r²SCAN+rVV10 gives the P21/c monoclinic phase of HfO₂ with Ca dopants on 6.25% of cation sites and Ta co-dopants on 12.5% (fully relaxed, single Hf₂₆Ta₄Ca₂O₆₄ SQS) a mean Born effective charge of Ta of 6.09 e, a mean Born effective charge of Hf of 5.17 e, a mean Born effective charge of Ca of 2.55 e and a mean Born effective charge of O of -2.56 e.